Computed values

r²SCAN predicts that SrZn2P2 [I4/mmm] has a formation energy from the elements of -0.7 eV/atom.